Calculated properties

## Cd–Te bond oxidation in Cd(OH)(H2O)2-TeH (CdTe cluster model) by aqueous H2O2, reactants plus 3 explicit H2O, etchant conc. 1 M, multistep oxidative route
LC-ωPBE-D3(BJ)/SMD//B3LYP-D4 results
remark: this method missed its lab check; the change with temperature is unreliable; B3LYP-D4 and ωB97M-V disagree, so the saddle may be misplaced; the metal has fewer neighbors than in many solids, so may react far more easily than its film; the metal may hold too few waters; ωB97M-V's barriers on metals are below measured ones
log10 of the Eyring rate per bond in s⁻¹ (80 °C, 1 mol/L of etchant): -5.8

## an Al vacancy near the interface of Si3N4 on the polar faces of Al0.25Ga0.75N, 1.4 Å into the Al0.25Ga0.75N from interface 2, the N face, (000-1), of Al0.25Ga0.75N against Si3N4, at a site bonded to 4 N
HISS results
remark: one site in one model; shallow levels aren't counted; includes a wider rearrangement of the stack
stable charge with the Fermi level at the VBM of Al0.25Ga0.75N: 3 e
stable charge with the Fermi level at the CBM of Al0.25Ga0.75N: -3 e

## monoclinic gallium oxide, Zr at the Ga position neighboring a vacancy on the Ga sublattice, Ga sites with 4 O ligands, mean bond length 1.84 Å, and 4 O ligands, mean bond length 1.84 Å, net spin moment 2 μB when the charge is 0 and 1 μB when it is -1
HISS results
remark: it has rearranged away from the named sites; one charge is never the lowest (negative U); this method missed its lab check
transition level above valence band (0/-1): 2.58 eV
transition level below conduction band (0/-1): 2.81 eV

## thermal ABC-type ALD of CoSi2 (A = CoH(PF3)4, B = Si2Cl6, C = H2) on Si-terminated CoSi2(111), doses: 10 Pa for 2 s then 100 Pa for 10 s then 100 Pa for 10 s, with 5 s purges
a mean-field microkinetic model on RPBE//rev-vdW-DF2 (worse than guessing on published processes) results
remark: this model missed its lab check; growth from the precursor alone may be false; no growth of CoSi2; that may be false, as this functional puts deposition too far uphill
net Co growth per cycle (100 °C): 0.00 atoms/nm²
net Si growth per cycle (100 °C): 0.00 atoms/nm²
net Co growth per cycle (200 °C): 0.00 atoms/nm²
net Si growth per cycle (200 °C): 0.00 atoms/nm²
net Co growth per cycle (300 °C): 0.00 atoms/nm²
net Si growth per cycle (300 °C): 0.00 atoms/nm²

## monoclinic hafnium oxide, Nb at the Hf position neighboring the H interstitial, μ_tot(q = -1) = 1 μB, μ_tot(q = -2) = 2 μB, q = -1 in a metastable atomic configuration
HISS results
remark: the pair isn't bound at some charges; the host also self-traps holes; such values missed their lab check
emission width at 0 K (hole capture at charge -2): 0.58 eV

## C2 adsorbate on the IrAl(110) slab with mixed Al–Ir termination and a pre-existing Al adlayer of 15.6 atoms/nm², 1.02 nm² surface supercell
optB88-vdW//rev-vdW-DF2 results
remark: the same calculation in rev-vdW-DF2 missed its lab check on clean surfaces; the surface itself rearranges
formation energy (against CH4(g) and H2(g)): 4.24 eV
change in adsorption energy from the clean surface (positive if weaker): 0.71 eV

## the reaction Ir(C2H4)2(Cp)* + O* → Ir(C2H4)2* + cyclo[CH(O)CHCHCHCH]* on Ir(100)
RPBE//rev-vdW-DF2 results
remark: the path may rise further; a lower minimum lies just before the saddle; only an estimate, as no saddle converged
activation barrier from the separately adsorbed reactants: 0.31 eV

## amorphous InGa3Zn2O8 capped with amorphous HfO2, O atom (bonded to 1 H at 0.98 Å and 2 Hf at 2.22 to 2.40 Å; bonded to the added H; 0.7 Å into the amorphous InGa3Zn2O8 from the interface) at interstitial H (charge +1; 0.9 Å into the amorphous InGa3Zn2O8 from the interface) in a stack
HSE results
remark: one small model of the interface
intrinsic-atomic-orbital (IAO) charge of O (ground state): -0.84 e